r2SCAN predicts that tetragonal Zr5Fe4Rh [P4/mmm, No. 123] has an Im ε_inter at ħω = 0.5 eV of 78, an Im ε_inter at ħω = 0.75 eV of 30, an Im ε_inter at ħω = 1 eV of 27, an Im ε_inter at ħω = 1.25 eV of 26, an Im ε_inter at ħω = 1.5 eV of 24 and an Im ε_inter at ħω = 2 eV of 19.

r2SCAN gives tetragonal CaNi4Zn8 [I4/mmm, No. 139] an Im ε_inter at ħω = 0.5 eV of 58, an Im ε_inter at ħω = 0.75 eV of 29, an Im ε_inter at ħω = 1 eV of 21, an Im ε_inter at ħω = 1.25 eV of 17, an Im ε_inter at ħω = 1.5 eV of 15 and an Im ε_inter at ħω = 2 eV of 16.

r2SCAN predicts that Y5Sn13 [Immm] has an Im ε_inter at ħω = 3 eV of 16 and an Im ε_inter at ħω = 5 eV of 6.7.

r2SCAN gives orthorhombic Sc2RhPtAl4 [Amm2, No. 38] an Im ε_inter at ħω = 0.5 eV of 49, an Im ε_inter at ħω = 0.75 eV of 37, an Im ε_inter at ħω = 1 eV of 25, an Im ε_inter at ħω = 1.25 eV of 27, an Im ε_inter at ħω = 1.5 eV of 26 and an Im ε_inter at ħω = 2 eV of 16.

r2SCAN gives tetragonal HfPd6Te [P4/mmm, No. 123] an Im ε_inter at ħω = 3 eV of 17 and an Im ε_inter at ħω = 5 eV of 9.1.

r2SCAN predicts that orthorhombic YMg14Si [Amm2, No. 38] has an Im ε_inter at ħω = 3 eV of 5.7 and an Im ε_inter at ħω = 5 eV of 1.5.

r2SCAN predicts that tetragonal Ag4Zn4In [I4/mmm, No. 139] has an Im ε_inter at ħω = 0.5 eV of 34, an Im ε_inter at ħω = 0.75 eV of 32, an Im ε_inter at ħω = 1 eV of 33, an Im ε_inter at ħω = 1.25 eV of 32, an Im ε_inter at ħω = 1.5 eV of 21 and an Im ε_inter at ħω = 2 eV of 13.

r2SCAN gives Y4SeS3 [Pm-3m] an Im ε_inter at ħω = 0.5 eV of 5.3, an Im ε_inter at ħω = 0.75 eV of 2.2, an Im ε_inter at ħω = 1 eV of 1.5, an Im ε_inter at ħω = 1.25 eV of 1.4, an Im ε_inter at ħω = 1.5 eV of 1.2 and an Im ε_inter at ħω = 2 eV of 1.1.

r2SCAN gives trigonal Y2Pd6Ge [P-3m1, No. 164] an Im ε_inter at ħω = 3 eV of 14 and an Im ε_inter at ħω = 5 eV of 6.6.

r2SCAN gives Zr5Si4 [P63/mcm] an Im ε_inter at ħω = 3 eV of 15 and an Im ε_inter at ħω = 5 eV of 12.

r2SCAN predicts that tetragonal Pd2NbIn [P4/mmm, No. 123] has an Im ε_inter at ħω = 0.5 eV of 53, an Im ε_inter at ħω = 0.75 eV of 34, an Im ε_inter at ħω = 1 eV of 21, an Im ε_inter at ħω = 1.25 eV of 19, an Im ε_inter at ħω = 1.5 eV of 19 and an Im ε_inter at ħω = 2 eV of 14.

r2SCAN predicts that tetragonal CoRh2Zn [P4/mmm, No. 123] has an Im ε_inter at ħω = 0.5 eV of 31, an Im ε_inter at ħω = 0.75 eV of 30, an Im ε_inter at ħω = 1 eV of 33, an Im ε_inter at ħω = 1.25 eV of 45, an Im ε_inter at ħω = 1.5 eV of 45 and an Im ε_inter at ħω = 2 eV of 26.

r2SCAN gives dyscrasite (Ag3Sb) [Pmm2, No. 25] an Im ε_inter at ħω = 3 eV of 11 and an Im ε_inter at ħω = 5 eV of 5.2.

r2SCAN+rVV10 gives trigonal Bi2Sn2Te5 [P-3m1, No. 164] an Im ε_inter at ħω = 3 eV of 15 and an Im ε_inter at ħω = 5 eV of 4.5.

r2SCAN predicts that tetragonal Y2Ni3GaSi4 [P-4m2, No. 115] has an Im ε_inter at ħω = 3 eV of 14 and an Im ε_inter at ħω = 5 eV of 9.1.

r2SCAN predicts that tetragonal La2Rh4AlSi3 [P-4m2, No. 115] has an Im ε_inter at ħω = 0.5 eV of 66, an Im ε_inter at ħω = 0.75 eV of 55, an Im ε_inter at ħω = 1 eV of 37, an Im ε_inter at ħω = 1.25 eV of 25, an Im ε_inter at ħω = 1.5 eV of 20 and an Im ε_inter at ħω = 2 eV of 13.

r2SCAN predicts that monoclinic Pd2Zn5 [C2/c, No. 15] has an Im ε_inter at ħω = 0.5 eV of 88, an Im ε_inter at ħω = 0.75 eV of 56, an Im ε_inter at ħω = 1 eV of 39, an Im ε_inter at ħω = 1.25 eV of 26, an Im ε_inter at ħω = 1.5 eV of 17 and an Im ε_inter at ħω = 2 eV of 10.

r2SCAN gives orthorhombic CaYAg3 [Cmcm, No. 63] an Im ε_inter at ħω = 3 eV of 4.2 and an Im ε_inter at ħω = 5 eV of 4.5.

r2SCAN gives tetragonal La2YRh4Ge3 [P-4m2, No. 115] an Im ε_inter at ħω = 0.5 eV of 42, an Im ε_inter at ħω = 0.75 eV of 38, an Im ε_inter at ħω = 1 eV of 30, an Im ε_inter at ħω = 1.25 eV of 20, an Im ε_inter at ħω = 1.5 eV of 16 and an Im ε_inter at ħω = 2 eV of 19.

r2SCAN predicts that tetragonal Ta4AlGe [P4/mcc, No. 124] has an Im ε_inter at ħω = 3 eV of 17 and an Im ε_inter at ħω = 5 eV of 9.7.

r2SCAN+rVV10 gives tetragonal ZrInBi [P4/nmm, No. 129] an Im ε_inter at ħω = 3 eV of 18 and an Im ε_inter at ħω = 5 eV of 8.2.

r2SCAN predicts that monoclinic Tm3Cu4Sn4 [C2/m, No. 12] has an Im ε_inter at ħω = 0.5 eV of 28, an Im ε_inter at ħω = 0.75 eV of 22, an Im ε_inter at ħω = 1 eV of 18, an Im ε_inter at ħω = 1.25 eV of 18, an Im ε_inter at ħω = 1.5 eV of 21 and an Im ε_inter at ħω = 2 eV of 18.

r2SCAN gives trigonal Pd2CuGa6 [P-3m1, No. 164] an Im ε_inter at ħω = 0.5 eV of 124, an Im ε_inter at ħω = 0.75 eV of 53, an Im ε_inter at ħω = 1 eV of 34, an Im ε_inter at ħω = 1.25 eV of 22, an Im ε_inter at ħω = 1.5 eV of 15 and an Im ε_inter at ħω = 2 eV of 13.

r2SCAN predicts that Pt2MnAl [P4/mmm] has an Im ε_inter at ħω = 0.5 eV of 39, an Im ε_inter at ħω = 0.75 eV of 37, an Im ε_inter at ħω = 1 eV of 35, an Im ε_inter at ħω = 1.25 eV of 27, an Im ε_inter at ħω = 1.5 eV of 19 and an Im ε_inter at ħω = 2 eV of 16.